Computed values

vdW-DF2 gives Rb3ICl2F6 [C2/m] (remark: doubtful: it relaxed to a cell whose proportions differ from the given one's by over 8%) a formation energy referenced to the R-3m phases of RbClF2 and RbIF2 of 1.116 meV per atom.